OZn, gold substituting for zinc (AuZn), q = -1, with off-site relaxation of the gold atom; DFT-PBEsol; on-site force constant of Au (softest direction): 4.6 eV/Å²; on-site force constant of Au (intermediate direction): 7.7 eV/Å²; on-site force constant of Au (stiffest direction): 23.2 eV/Å²
gas-phase reaction GeH3Br → GeH2 + HBr; ωB97M-V//PBE0-D3(BJ) (remark: not checked against measurements); reaction enthalpy at 298 K: 214.5 kJ/mol; Gibbs energy of reaction at 298 K and 1 bar: 172 kJ/mol; Gibbs energy of reaction at 500 K and 1 bar: 143 kJ/mol; Gibbs energy of reaction at 700 K and 1 bar: 114 kJ/mol
AlClI(ads) → AlCl(ads) + I(ads) on Al-terminated Al₃Ta(110); optB88-vdW//rev-vdW-DF2 (remark: the same calculation in rev-vdW-DF2 missed its lab check); activation barrier from the adsorbed reactant: 0.53 eV
IrMg₃ (space group P6₃cm), r2SCAN lattice parameters and atomic positions; LAK + Boltzmann transport with a constant mean free path (remark: not checked against measurements); transverse orbital magnetoresistance Δρ/ρ (averaged over three axes, with field times mean free path at 100 T nm): 8.5 %; transverse orbital magnetoresistance Δρ/ρ (averaged over three axes, with field times mean free path at 1000 T nm): 110 %; longitudinal orbital magnetoresistance Δρ/ρ (averaged over three axes, with field times mean free path at 100 T nm): 3.3 %; longitudinal orbital magnetoresistance Δρ/ρ (averaged over three axes, with field times mean free path at 1000 T nm): 33 %
amorphous Ta2O5 with 4.7 OH per nm², reaction O-H* + Hf(NMe2)4 → O-Hf(NMe2)3* + HNMe2 (Hf(NMe2)4 = tetrakis(dimethylamido)hafnium) at a full inhibitor layer of acetylacetone (enol) (bound by Hacac + OH* → C5H7O2* + H2O; 3.1 per nm²), 1.27 nm² cell, gas at 10 Pa; transition-state theory on r2SCAN+rVV10 (remark: not checked against measurements; from a constrained structure, not a true saddle; one patch of a glass that a learned potential made; the slab has a lower form; with estimated vibrations); Arrhenius activation energy of the reaction from the adsorbed state (250 °C): 0.47 eV; log10 of the prefactor of the reaction from the adsorbed state in s⁻¹ (250 °C): 8.5; log10 of the rate constant of the reaction from the adsorbed state in s⁻¹ (250 °C): 3.9; log10 of the reverse rate constant in s⁻¹ (250 °C): 5.0; log10 of the reaction probability per collision (250 °C): -8.1
dissociative electron capture by gaseous ZnFBr to give ZnBr + F⁻; CCSD(T)//ωB97X-D3(BJ) (remark: not checked against measurements); thermochemical threshold energy at 0 K: 1.91 eV
Si(100)-(2×1) with one OH and one H per dimer, all OH on the same side of the dimer row, reaction O-H* + O-HfCl3* → (O)2HfCl2* + HCl (later ligand exchange; following O-H* + HfCl4 → O-HfCl3* + HCl; the grafted Hf is bonded to one O and one OH of the surface), 1.18 nm² slab cell; rev-vdW-DF2//r2SCAN+rVV10 (remark: r2SCAN+rVV10 missed its lab check on barriers); activation barrier: 0.58 eV; reverse barrier (from the adsorbed products): 0.31 eV; overall barrier (largest rise from any state to a later one, desorption included): 0.69 eV
the gas-phase ion-pair formation e⁻ + mmp → CH3OCH2C(O)CH3⁺ + CH3⁻ + e⁻, parent molecule: 1-methoxy-2-methyl-2-propoxyl radical; PBE0-D3(BJ)//ωB97X-D3(BJ) (remark: not checked against measurements); thermochemical threshold energy at 0 K: 9.15 eV